DFT results

Within HSE12s, the rhombohedral CaCoNi2Ga4 (11-20) surface (R-3m, rhombohedral) (6.0 Å film) is found to have a mean density of states in a window of roughly ±0.2 eV centred on EF of 0.466 states/eV per atom.

Within r²SCAN, a (100) surface slab of FePd2Cu (about 8 Å thick ({110} on the underlying tetragonal axes)) is found to have a mean density of states in a window of roughly ±0.2 eV centred on EF of 0.627 states/eV per atom, a spin polarization ratio near the Fermi energy of -58.20 % and a maximum spin magnetic moment on a single atom of 3.566 Bohr magnetons.

Within HSE, the (001) surface of Sc5TiIn6 (Immm) (6.6 Å film) is found to have a mean density of states in a window of roughly ±0.2 eV centred on EF of 0.607 states/eV per atom, a spin polarization ratio near the Fermi energy of -13.26 % and a maximum spin magnetic moment on a single atom of 1.638 Bohr magnetons.

The (010) surface of ZrPd2Si2 (Cmc21) (11.2 Å film) was studied in HSE12s, where its mean density of states in a window of roughly ±0.2 eV centred on EF equals 0.378 states/eV per atom.

the tetragonal Nb5Mn (110) surface (P4/mmm, tetragonal) (9.0 Å film) was studied in HISS, where its mean density of states in a window of roughly ±0.2 eV centred on EF equals 0.795 states/eV per atom.

the hexagonal TiIrGe (11-20) surface (P-6m2, hexagonal) (6.4 Å film) was studied in optB88-vdW, where its mean density of states in a window of roughly ±0.2 eV centred on EF equals 0.837 states/eV per atom.

the tetragonal Y5RhPd4 (101) surface (P4/mmm, tetragonal) (6.8 Å film) was studied in HSE, where its mean density of states in a window of roughly ±0.2 eV centred on EF equals 0.467 states/eV per atom.

Within HSE, the hexagonal BaMo3Se3 (10-10) surface (P6_3/m, hexagonal) (7.7 Å film) is found to have a mean density of states in a window of roughly ±0.2 eV centred on EF of 0.222 states/eV per atom.

Within GGA-PBEsol, the monoclinic Rh2Pt5 (001) surface (C2/m, monoclinic) (6.1 Å film) is found to have a mean density of states in a window of roughly ±0.2 eV centred on EF of 1.837 states/eV per atom.

the orthorhombic Ag7Cu (100) surface (Cmmm, orthorhombic) (7.8 Å film) was studied in r²SCAN, where its mean density of states in a window of roughly ±0.2 eV centred on EF equals 0.254 states/eV per atom.

A (10-11) film of Pd7Ag2 (about 11 Å thick ({311} on the underlying cubic axes), with Li for the outermost Ag) was studied in r²SCAN, where its mean density of states in a window of roughly ±0.2 eV centred on EF equals 1.241 states/eV per atom.

the tetragonal Sr2CoPtO6 (100) surface (I4/m, tetragonal) (10.5 Å film) was studied in LDA, where its mean density of states in a window of roughly ±0.2 eV centred on EF equals 0.618 states/eV per atom, its spin polarization ratio near the Fermi energy equals -39.87 % and its maximum spin magnetic moment on a single atom equals 1.913 Bohr magnetons.

Within GGA-PBEsol, the (001) surface of Ir8Ni3 (C2/m) (9.3 Å film) is found to have a mean density of states in a window of roughly ±0.2 eV centred on EF of 1.698 states/eV per atom.

cubic Zr3Sn (Pm-3m, cubic) was studied in r2SCAN+SOC, where its mean density of states in a window of roughly ±0.2 eV centred on EF equals 1.086 states/eV per atom and its average Fermi velocity equals 3.019 10⁵ m/s.

Within BEEF-vdW, the trigonal Ti2CoNi2Si4 (11-20) surface (P3m1, trigonal) (7.7 Å film) is found to have a mean density of states in a window of roughly ±0.2 eV centred on EF of 0.625 states/eV per atom.

The (10-10) surface of PtCu4Ga (P-3m1) (7.2 Å film) was studied in r²SCAN, where its mean density of states in a window of roughly ±0.2 eV centred on EF equals 0.364 states/eV per atom.

The (111) surface of L12 Fe3Ni (Pm-3m) (4.0 Å film) was studied in GGA-PBEsol, where its mean density of states in a window of roughly ±0.2 eV centred on EF equals 1.129 states/eV per atom, its spin polarization ratio near the Fermi energy equals -72.40 % and its maximum spin magnetic moment on a single atom equals 2.675 Bohr magnetons.

In2GeSTe2 (P3m1) was studied in HSE, where its mean density of states in a window of roughly ±0.2 eV centred on EF equals 0.385 states/eV per atom.

Within BEEF-vdW, the (11-20) surface of Pt2AgCu4 (R3m) (4.0 Å film) is found to have a mean density of states in a window of roughly ±0.2 eV centred on EF of 0.710 states/eV per atom.

The (11-20) surface of SrGa5 (P6/mmm) (11.4 Å film) was studied in r2SCAN+SOC (remark: doubtful), where its mean density of states in a window of roughly ±0.2 eV centred on EF equals 0.446 states/eV per atom.

The (110) surface of La2ScZn (P4mm) (10.0 Å film) was studied in N12-SX, where its mean density of states in a window of roughly ±0.2 eV centred on EF equals 0.728 states/eV per atom.

trigonal Al2C (P-3m1, trigonal) was studied in MVS, where its mean density of states in a window of roughly ±0.2 eV centred on EF equals 0.129 states/eV per atom.

Within r²SCAN, the orthorhombic CoPt3Ni3 (010) surface (Imm2, orthorhombic) (7.2 Å film) is found to have a mean density of states in a window of roughly ±0.2 eV centred on EF of 0.929 states/eV per atom, a spin polarization ratio near the Fermi energy of -63.10 % and a maximum spin magnetic moment on a single atom of 2.183 Bohr magnetons.

Within HSE, the tetragonal Hf3Si2 (101) surface (P4/mbm, tetragonal) (9.6 Å film) is found to have a mean density of states in a window of roughly ±0.2 eV centred on EF of 0.550 states/eV per atom.